Formula; Space group; Method; Energy of mixing from ZrCo2Al and ScCo2Al in the Pm-3m structure [meV/atom]; Poisson's ratio (Hill average); Longitudinal speed of sound in a polycrystal [km/s]; Transverse speed of sound in a polycrystal [km/s]; Elastic Debye temperature [K]
ZrSc₃Co₈Al₄; No. 221; MACE-MPA-0 (machine-learned potential); 19.06; 0.306; 6.296; 3.330; 464.8